- hexagonal La2O3 [P-3m1], nearest-neighbor Al_La–Va_O pair, charge -2, spin 1, on the O site with 4 La at a mean 2.39 Å, about C1 symmetry, nucleus: La with 6 O at 2.38 to 2.85 Å, 3.92 Å from the atom with the most spin: DFT-HSE06 (remark: hardly checked against measurements for such a metal; the ground state is unsure; probably depends on the cell's size; the orbital term is left out, and may be large; the isotropic part lacks core polarization) ¹³⁹La A-tensor principal component (smallest in magnitude) 27.1 MHz, intermediate-magnitude principal value of the HFC tensor A(¹³⁹La) 28.6 MHz, largest-magnitude principal value of the HFC tensor A(¹³⁹La) 48.8 MHz
- corundum (Al2O3), nearest-neighbor Ge_Al–La_Al pair, charge 0, spin 1/2, about C1 symmetry, nucleus: La with 9 O at 2.14 to 2.88 Å, part of the defect, 3.31 Å from the atom with the most spin: DFT-HSE06 (remark: this charge is never the stable one; the isotropic part lacks core polarization) ¹³⁹La A-tensor principal component (smallest in magnitude) -1.38 MHz, intermediate-magnitude principal value of the HFC tensor A(¹³⁹La) -2.19 MHz, largest-magnitude principal value of the HFC tensor A(¹³⁹La) -2.52 MHz
- ordered Hf0.5Zr0.5O2 [Pc], nearest-neighbor F_O–La_Hf pair, polar orthorhombic phase, Hf and Zr in alternate (001) planes, charge +1, spin 1/2, on the O site with 1 Hf and 2 Zr at a mean 2.11 Å, about C1 symmetry, nucleus: La with 7 O at 2.29 to 2.98 Å and 1 F at 2.45 Å, part of the defect, 2.32 Å from the atom with the most spin: DFT-HSE06 (remark: a lower, rearranged state exists; the isotropic part lacks core polarization) ¹³⁹La A-tensor principal component (smallest in magnitude) 63.1 MHz, intermediate-magnitude principal value of the HFC tensor A(¹³⁹La) 63.9 MHz, largest-magnitude principal value of the HFC tensor A(¹³⁹La) 207 MHz
- monoclinic ZrO2, nearest-neighbor La_Zr–N_O pair, charge +3, spin 1/2, on the O site with 3 Zr at a mean 2.09 Å, about C1 symmetry, nucleus: La with 6 O at 2.21 to 2.43 Å and 1 N at 3.00 Å, part of the defect, 3.0 Å from the atom with the most spin: DFT-HSE06 (remark: the isotropic part lacks core polarization) ¹³⁹La A-tensor principal component (smallest in magnitude) -2.65 MHz, intermediate-magnitude principal value of the HFC tensor A(¹³⁹La) -3.69 MHz, largest-magnitude principal value of the HFC tensor A(¹³⁹La) -4.13 MHz